DFT results

4H-SiC, oxygen–carbon defect pair (O_i–C_i), spin magnetic moments of 0 and 1 μB in charge states +2 and +1, respectively; hybrid DFT (HSE06); ΔQ in the one-dimensional configuration coordinate diagram (+2/+1): 0.73 amu^½ Å; largest atom displacement on changing charge state, +2/+1: 0.08 Å
α-Al2O3 (R-3c), N on O's site next to a vacancy of O, net spin 0 μB at charge +3 and 1 μB at charge +2, in a metastable form at charge +3; hybrid DFT (HSE06); ΔQ in the one-dimensional configuration coordinate diagram (+3/+2): 4.03 amu^½ Å; largest atom displacement on changing charge state, +3/+2: 0.65 Å